Calculated properties

At the AM05 level, Mg2Zn2S2SeTe (space group Pm) (remark: doubtful: it includes the strain energy of another functional's geometry) shows a mixing enthalpy with respect to Pm Zn<sub>4</sub>S<sub>2</sub>SeTe and Pm Mg<sub>4</sub>S<sub>2</sub>SeTe of -2.864 meV/atom.

According to AM05, Mg<sub>3</sub>S<sub>2</sub>SeTeZn (space group Pm, #6) (remark: doubtful: it includes the strain energy of another functional's geometry) has a mixing enthalpy with respect to Pm Zn<sub>4</sub>S<sub>2</sub>SeTe and Pm Mg<sub>4</sub>S<sub>2</sub>SeTe of -18.98 meV/atom.

According to AM05, MgZn3S2SeTe (space group Pm) (remark: doubtful: it includes the strain energy of another functional's geometry) has a mixing enthalpy with respect to Pm Zn<sub>4</sub>S<sub>2</sub>SeTe and Pm Mg<sub>4</sub>S<sub>2</sub>SeTe of 41.13 meV/atom.